{"formula": "Bi-doped Σ3 (112)[1-10] symmetric tilt grain boundary of fcc Cu", "case": "most energetically favourable site, 1 impurity atom per 0.63 nm²", "xc": "r²SCAN", "d_min(Bi-Cu) at the Bi solute [Å]": 2.61, "net atomic charge of the Bi solute (Bader) [e]": 0.22, "V_Voronoi of the Bi solute [Å3]": 14.9}